First-principles data

We ran CCSD(T)//ωB97X-D3(BJ) on the gas-phase dissociative ionization e⁻ + GeCl(OMe) → GeCl + OCH3⁺ (rearranged) + 2 e⁻ (remark: not checked against measurements) and found that its thermochemical threshold energy at 0 K is 11.14 eV.